Simulation summary

* Y3AlN (space group Pm-3m, cubic): PBEsol highest zone-centre vibration of the computed cell 435.5 cm⁻¹, Poisson's ratio (Hill average) 0.200, longitudinal speed of sound in a polycrystal 6.274 km/s, transverse speed of sound in a polycrystal 3.844 km/s, elastic Debye temperature 457.4 K
* Ti3Rh (space group Fm-3m, cubic): HSE12s (remark: not the ground state) spin polarisation near the Fermi level -29.36 %, shear modulus (Hill average) 83.36 GPa, Young's modulus (Hill average) 212.7 GPa, elastic constant C11 298.7 GPa, elastic constant C12 87.51 GPa, elastic constant C44 71.13 GPa
* AuCl (gold(I) chloride) (space group I41/amd, tetragonal), under biaxial strain of +3% in the (001) plane, other dimensions fixed: r²SCAN (remark: doubtful) mean distance to the nearest neighbour 2.307 Å, shortest distance from Au to its first shell of neighbours 2.307 Å, longest distance from Au to its first shell of neighbours 2.307 Å
* Ba2CaRuO6 (space group I4/m): HSE06 (remark: not the ground state) volume 14.4 Å³/atom
* HfRuI6 (space group P-31m, trigonal): rVV10 bulk modulus 17 GPa
* LaPtI (space group P-3m1, trigonal), +2.25% (0001) biaxial strain: rev-vdW-DF2 volume 33.8 Å³/atom
* Sr2SiO4 (space group P21/m): HSE06 theoretical band gap 6.21 eV
* BaV2P2 (space group I4/mmm, tetragonal): PBEsol bulk modulus 89 GPa
* D022 WNi3: WC volume 11.5 Å³/atom
* LuRhPt (space group Imma, orthorhombic): r²SCAN density of states within about 0.2 eV of the Fermi level 0.837 states/eV per atom, Drude plasma energy (mean over directions) 4.462 eV, resistivity times mean free path, ρλ (mean over directions) 10.85 10⁻¹⁶ Ω m²
* W2B (ditungsten boride) (space group I4/mcm, tetragonal), ε_[100] = +1.5%, uniaxial: r²SCAN+SOC density of states within about 0.2 eV of the Fermi level 0.525 states/eV per atom, energy relative to the unstrained cell 3.649 meV/atom, uniaxial stress, positive in tension 6.354 GPa
* MgZnCdSeTe2 (space group C2, monoclinic): PET-OMat-S (machine-learned potential) transverse speed of sound in a polycrystal 1.870 km/s, elastic Debye temperature 198.5 K